Calculated properties

Formula	Symmetry	Case	Functional	Remark	Result
In5N3P2	R3m	-	DFT (PBEsol)	-	bulk modulus B 94 GPa
SrCaIn2Al2TeSe7	P1	-	HSE06 hybrid DFT	-	cell volume per atom 29 Å³ per atom
Sr2CuZn7	C222	-	r2SCAN meta-GGA	-	length of lattice vector a 6.183 Å; unit cell dimension b 6.212 Å; unit-cell edge length c 10.28 Å
Ga4N3P	I-42m	neutral P-on-N antisite (P_N) (site 2 of 2), 32-atom cell	WC	-	theoretical HOMO-LUMO gap 0.000 eV
SrY3In4	P4/mmm	neutral Sr-on-Y antisite (Sr_Y) (site 3 of 3), 32-atom cell	TM	-	DOS within ~0.4 eV of EF 0.594 states/eV per atom
Y3RhPd2Sn3	P31m	-	DFT (PBEsol)	doubtful: the k-mesh, or the interpolation on it, may be too coarse	DOS within ~0.4 eV of EF 0.410 states/eV per atom
La2Co	R-3m	-	MACE-MPA-0 (machine-learned potential)	-	cell volume per atom 30 Å³ per atom
La2AsSe	Pmmn	neutral As vacancy, 32-atom cell	HSE06 hybrid DFT	-	DOS within ~0.4 eV of EF 0.367 states/eV per atom
Ti4RhAg	-	thin (110)-oriented layer, about 8 Å thick, with Au for the outermost Rh	DFT-LDA	-	DOS within ~0.2 eV of EF 1.048 states/eV per atom; spin polarisation of the electronic states near the Fermi level 15.48 %; largest atomic spin magnetic moment 0.554 μB
Nb6SnPb	Pm-3	-	DFT-LDA	-	formation energy from the elements -0.1 eV/atom
Co3CuAu5In6	Cm	far pair	HSE06 hybrid DFT	doubtful	total spin magnetic moment of the cell 12.14 μB
Hf2ZrTiN4	P4mm	-	r²SCAN-L	-	DOS within ~0.4 eV of EF 0.376 states/eV per atom
WRh2 (001) surface	I4_1/amd	22.9 Å film	DFT (PBEsol)	-	work function Φ 5.0 eV
Nb4GaSb2 (101) surface	I4/mcm	11.2 Å film	HSE06 hybrid DFT	-	theoretical E_gap 0.0 eV
BeZn3S4 (100) surface	I-42m	13.1 Å film	r2SCAN meta-GGA	-	E_vac − E_VBM 6.6 eV
TaMoRh8	Cmmm	-	r2SCAN meta-GGA	-	ρ 12.79 g/cm3; mean nearest-neighbor separation 2.697 Å; length of lattice vector a 3.855 Å; unit cell dimension b 19.22 Å; unit-cell edge length c 3.855 Å; avg. distance from Mo to its 12 NNs 2.732 Å